Calculated properties

Cs₂KYBr₆ (Fm3̄m, No. 225), under biaxial strain of +3.6% in the (001) plane, other dimensions fixed; r²SCAN-L (remark: doubtful); hole effective mass (harmonic mean over directions) 2.363 mₑ
Zr3C2 (P4/mbm), on the lattice of Zr3B2; DFT-HSE06; calculated band gap E_g 0.00 eV
C₁₆H₈Br₂P₂O₂ (P2₁/c, No. 14); HSE06+D3 (remark: doubtful: the cells may differ in a second way, such as a distortion that only some of them made, so their differences needn't come from the stated change); calculated band gap E_g 1.52 eV
MgSc₄Al₅ (P4/mmm, No. 123); optB86b-vdW; electronic DOS in a window of about ±0.2 eV centered on the Fermi energy 0.577 states/eV per atom
BaMgCu₅P₂ (P4/mmm, No. 123); DFT-r2SCAN (remark: doubtful: it includes the strain energy of another functional's geometry); heat of formation -0.42 eV atom⁻¹
Ti2TaNbRu2Al10 (I4/mmm); DFT-r2SCAN; electronic DOS in a window of about ±0.4 eV centered on the Fermi energy 0.606 states/eV per atom
TaZnAl₂ (I4/mmm, No. 139); vdW-DF3-opt2; mean atomic volume 15.6 Å3/atom
AgZn₅ (Cmmm, No. 65), -1.5% [010] uniaxial strain; DFT-PBEsol; electronic DOS in a window of about ±0.2 eV centered on the Fermi energy 0.299 states/eV per atom; strain energy E_s 1.030 meV per atom; stress along the uniaxial loading direction (positive for tension) -1.254 GPa
BaSrSn₂Cl₁₂ (R3̄m, No. 166); DFT-HSE06; calculated lowest direct band-gap energy E_dir 3.745 eV
Ti3S4Te2 (P3m1), on the lattice of Hf3S4Te2; optB88-vdW; calculated band gap E_g 0.00 eV
stibnite antimony trisulfide, biaxial ε_∥ = +1.5%, (100) plane; rev-vdW-DF2; CBM effective mass 0.47 mₑ
CO₂ (carbon dioxide) (R3̄m, No. 166), at a pressure of 1 GPa; HSE06+D3; calculated band gap E_g 8.46 eV
LuMoN2 (R-3m), on the lattice of ScMoN2; DFT-PBEsol; calculated band gap E_g 0.00 eV
Hg3GeS2Se2 (Cmmm); DFT-PBEsol; mean atomic volume 21.2 Å3/atom
Ni₂Si (dinickel silicide) (P6₃/mmc, No. 194), constrained to the Pt₂Si lattice; LAK; net magnetic moment μ 0.11 Bohr magnetons per atom
MnPd₂Ga (Fm3̄m, No. 225); OFR2; mean atomic volume 14.3 Å3/atom
Hf3GeO8 (I-42m), on the lattice of Hf3SiO8; DFT-HSE06; calculated lowest direct band-gap energy E_dir 6.694 eV; G_VRH 64.84 GPa; polycrystalline Young's modulus (Hill) 179.1 GPa; single-crystal elastic constant C11 436.0 GPa; single-crystal elastic constant C12 238.5 GPa; single-crystal elastic constant C13 138.2 GPa
Ba₂ZnO₂Cl₂ (C2/m, No. 12); DFT-r2SCAN; CBM effective mass 0.47 mₑ
Sr₂RuAlS₆ (Fm3̄m, No. 225); DFT-PBEsol; heat of formation -0.96 eV atom⁻¹
Ni₅AlSe₂ (I4/mmm, No. 139), biaxial ε_∥ = +1.5%, (001) plane; PBEsol+DMFT; maximum PM-phase persistent d-shell moment 0.086 μ_B; instantaneous d-shell moment (maximum over sites) 1.019 μ_B; m*/m_band 1.407
Pb3CdSe4 (Amm2), at 3 GPa; DFT-HSE06; energy at which optical absorption first reaches 10 per micrometre 1.866 eV; optical reflectance for 589 nm light 48.65 %; n at 589 nm 5.321; n at 193 nm 1.197; k at 193 nm 1.999
Tl₂SnF₆ (Fm3̄m, No. 225); DFT-r2SCAN; CBM effective mass 0.64 mₑ
HfSnPtTe₆ (P3m1, No. 156); r²SCAN+D3(BJ); heat of formation -0.52 eV atom⁻¹
LuInSn₂ (P4/nmm, No. 129), +1.5% [110]/[001] shear strain; HSEsol; electronic DOS in a window of about ±0.2 eV centered on the Fermi energy 0.358 states/eV per atom; strain energy E_s 0.480 meV per atom; shear stress σ_s 0.453 GPa